Crystal  Space group  System  Theory  Result
BiScO3  P4mm  on the lattice of BiFeO3  rev-vdW-DF2  ⟨dNN⟩ 2.041 Å; avg. NN distance at the Sc site (5 neighbors) 1.999 Å
ScSb  Fm-3m  on the lattice of ScAs  DFT-PBE  ⟨dNN⟩ 2.744 Å; avg. NN distance at the Sb site (6 neighbors) 2.744 Å
HgTi2C2  P4mm, #99  with the lattice vectors of Ti2HgN2  DFT-PBE  ⟨dNN⟩ 2.098 Å; avg. NN distance at the C site (4 neighbors) 2.078 Å
Ti2SeTe3  -  sheet, on the lattice of Mo2SeTe3  DFT-PBE  ⟨dNN⟩ 2.642 Å; thickness between the outermost atoms 3.833 Å; avg. NN distance at the Ti site (6 neighbors) 2.717 Å
CuScTe2  P3m1, #156  uniaxially strained by +2% along [11-20], zero transverse strain  DFT-PBE  ⟨dNN⟩ 2.685 Å; d_min(Sc–first shell) 2.917 Å; maximum first-shell Sc–neighbour separation r_max 3.053 Å
Sn2Si4CGe5  P1  +4.5% shear strain between [001] and [010]  DFT-r2SCAN  ⟨dNN⟩ 2.267 Å; d_min(Sn–first shell) 2.336 Å; maximum first-shell Sn–neighbour separation r_max 2.570 Å
ScAlN2  P3m1  on the lattice of GaAlN2  DFT-PBEsol  ⟨dNN⟩ 1.886 Å; avg. NN distance at the Sc site (4 neighbors) 1.979 Å
GeSb2Se4  -  two-dimensional (2D) nanosheet, uniaxial ΔL/L0 = +1% along the in-plane direction orthogonal to a shortest lattice vector  rev-vdW-DF2  ⟨dNN⟩ 2.784 Å; thickness between the outermost atoms 10.49 Å; d_min(Se–first shell) 2.637 Å; maximum first-shell Se–neighbour separation r_max 3.002 Å; in-plane strain perpendicular to the loading direction -0.278 %
Mo5WN6  C2/m, #12  shear strain of +3% between the [100] and [010] directions  DFT-PBE  ⟨dNN⟩ 2.152 Å; d_min(W–first shell) 2.145 Å; maximum first-shell W–neighbour separation r_max 2.197 Å
ZrSi3O8  Fmm2, #42  biaxially strained by +3% in the (100) plane, cell otherwise fixed  DFT-r2SCAN  ⟨dNN⟩ 1.666 Å; d_min(Si–first shell) 1.631 Å; maximum first-shell Si–neighbour separation r_max 1.648 Å
ordered In0.5Al1.5O3  R3, #146  biaxially strained by +1.5% in the (10-10) plane, cell otherwise fixed  DFT-PBEsol  ⟨dNN⟩ 1.919 Å; d_min(In–first shell) 2.080 Å; maximum first-shell In–neighbour separation r_max 2.303 Å
V2Nb3TaC3  Cm, #8  shear strain of +2.25% between the [001] and [010] directions  DFT-PBEsol  ⟨dNN⟩ 2.083 Å; d_min(Nb–first shell) 2.131 Å; maximum first-shell Nb–neighbour separation r_max 2.215 Å
Cd2SSe  P3m1  on the lattice of Hg2SSe  DFT-PBEsol  ⟨dNN⟩ 2.579 Å; avg. NN distance at the Cd site (4 neighbors) 2.607 Å
ordered Mg0.2Zn0.8S  I-4m2, #119  with the lattice vectors of CdZn4S5  DFT-PBE  ⟨dNN⟩ 2.392 Å; avg. NN distance at the Mg site (4 neighbors) 2.464 Å
CoAg3  Imm2, #44  with the lattice vectors of Ru3Co  DFT-PBEsol  ⟨dNN⟩ 2.528 Å; avg. NN distance at the Ag site (12 neighbors) 2.617 Å
TiSiO4  F-43m, #216  shear strain of +2.4% between the [110] and [001] directions  DFT-PBE  ⟨dNN⟩ 1.660 Å; d_min(Si–first shell) 1.632 Å; maximum first-shell Si–neighbour separation r_max 1.633 Å